Computed values

[r2SCAN meta-GGA] monoclinic ScNbO₄ (C2/c, #15): energy relative to the P4̄m2 phase = -112.4 meV atom⁻¹